When tetragonal MnZn₄Te₄Se [I4̄] is calculated with derived from the RPA on the spins' coupling (on r2SCAN+U's orbitals) (remark: too small to rank the orders), the energy gain of the best antiparallel spin arrangement over parallel alignment in the random phase approximation is 0.9 meV per magnetic atom.
We ran derived from the RPA on the spins' coupling (on r2SCAN+U's orbitals) on rhombohedral MnMgCa₃O₆ [R3̄c] and found that its energy gain of the best antiparallel spin arrangement over parallel alignment in the random phase approximation is 6.4 meV per magnetic atom.
When monoclinic FeKP₂O₇ [P2₁/c] is calculated with derived from the RPA on the spins' coupling (on r2SCAN+U's orbitals), the energy gain of the best antiparallel spin arrangement over parallel alignment in the random phase approximation is 6 meV per magnetic atom.
When triclinic Fe₃MnBi₄O₁₂ [P1] is calculated with derived from the RPA on the spins' coupling (on r2SCAN+U's orbitals), the energy gain of the best antiparallel spin arrangement over parallel alignment in the random phase approximation is 108 meV per magnetic atom.
We ran derived from the RPA on the spins' coupling (on r2SCAN+U's orbitals) on triclinic NiAsO₃ [P1] and found that its energy gain of the best antiparallel spin arrangement over parallel alignment in the random phase approximation is 5.6 meV per magnetic atom.
We ran derived from the RPA on the spins' coupling (on r2SCAN+U's orbitals) on orthorhombic RhFeZnO₄ [Imma] (remark: too small to rank the orders) and found that its energy gain of the best antiparallel spin arrangement over parallel alignment in the random phase approximation is 2 meV per magnetic atom.
When monoclinic MnWP₂O₈ [P2₁/m] is calculated with derived from the RPA on the spins' coupling (on r2SCAN+U's orbitals), the energy gain of the best antiparallel spin arrangement over parallel alignment in the random phase approximation is 20 meV per magnetic atom.
We ran derived from the RPA on the spins' coupling (on r2SCAN+U's orbitals) on BaMn2Fe4O11 [Cc] and found that its energy gain of the best antiparallel spin arrangement over parallel alignment in the random phase approximation is 156 meV per magnetic atom.
When HfVO4 [P2/c] is calculated with derived from the RPA on the spins' coupling (on r2SCAN+U's orbitals) (remark: too small to rank the orders), the energy gain of the best antiparallel spin arrangement over parallel alignment in the random phase approximation is 0.6 meV per magnetic atom.
When triclinic LiMn₂(PO₄)₂·2H₂O [P1] is calculated with derived from the RPA on the spins' coupling (on r2SCAN+U's orbitals), the energy gain of the best antiparallel spin arrangement over parallel alignment in the random phase approximation is 7.2 meV per magnetic atom.
When orthorhombic VO [Pmmn] is calculated with derived from the RPA on the spins' coupling (on r2SCAN+U's orbitals), the energy gain of the best antiparallel spin arrangement over parallel alignment in the random phase approximation is 376 meV per magnetic atom.
When cobalt blue (Al₂CoO₄) is calculated with derived from the RPA on the spins' coupling (on r2SCAN+U's orbitals), the energy gain of the best antiparallel spin arrangement over parallel alignment in the random phase approximation is 8 meV per magnetic atom.